Computed values

4H-SiC, S_C-N_C, 4H polytype, charge 0, spin 1/2, on the hexagonal site of C and the quasi-cubic site of C, about Cs symmetry, nucleus: C with 4 Si at 1.89 to 1.90 Å, 3.56 Å from the atom with the most spin by r2SCAN on HSE06 geometries (remark: probably depends on the cell's size; in a test radical the isotropic part was over 25% off the all-electron value) -> carbon-13 contact hyperfine coupling 29.1 MHz, dipolar part of the ¹³C hyperfine interaction, (A∥ − A_iso)/2 0.13 MHz